DFT results

| Compound | Symmetry | Case | Functional | Remark | Triply degenerate eigenvalue of the elastic dipole tensor (q = +2, EF = Ev, > 0 for dilatation of the crystal) [eV] |
|---|---|---|---|---|---|
| zincblende gallium arsenide | F-43m | interstitial Ca atom, in the energetically most favorable arrangement on its migration route | DFT-r2SCAN | this method missed its lab check | 13.2 |